Zr2SiGeO8 (space group Cm, no. 8)
functional: rigid-ion Morse (force field)
volume: 12.8 Å³ per atom

Mn3NiO (space group P4/mmm, no. 123)
functional: GGA-PBE
density of states within about 0.2 eV of the Fermi level: 1.172 states/eV per atom
spin polarisation near the Fermi level: 30.95 %
largest spin moment on one atom: 2.796 μB